## Ga₆N₃P₂As [No. 156], -1.2% biaxial strain in the (0001) plane
PET-OMat-S (machine-learned potential) results
strain energy per atom: 2.758 meV/atom
mean biaxial stress (tension positive): -2.284 GPa

## MnFe₂Ni₂ [No. 107], +2% uniaxial strain along [001], other dimensions held
SevenNet-l3i5 (machine-learned potential) results
strain energy per atom: 5.331 meV/atom
uniaxial normal stress (compression negative): 8.598 GPa

## GeSi₂ [No. 164], -2% biaxial strain in the (0001) plane
PBEsol results
strain energy per atom: 11.28 meV/atom
mean biaxial stress (tension positive): -4.395 GPa

## CdMnSe2 [R-3m], +2.4% biaxial strain in the (0001) plane
MACE-MPA-0 (machine-learned potential) results
strain energy per atom: 7.606 meV/atom
mean biaxial stress (tension positive): 2.262 GPa

## HfSnS₄ [No. 164], +0.5% uniaxial strain along [11-20]
PET-OMat-S+D3(BJ) (machine-learned potential) results
strain energy per atom: 0.238 meV/atom
uniaxial normal stress (compression negative): 0.668 GPa

## Si2GeN4 [P21/m], -2% uniaxial strain along [100]
PET-OMat-S (machine-learned potential) results
strain energy per atom: 3.634 meV/atom
uniaxial normal stress (compression negative): -5.085 GPa

## marcasite-type RuAs2 [Pnnm], +1.5% uniaxial strain along [010], other dimensions held
PBE+SOC results
strain energy per atom: 4.221 meV/atom
uniaxial normal stress (compression negative): 5.156 GPa

## VP₂O₇ [No. 4], +2.4% biaxial strain in the (100) plane, other dimensions held
SevenNet-0 (machine-learned potential) results
strain energy per atom: 4.881 meV/atom
mean biaxial stress (tension positive): 2.653 GPa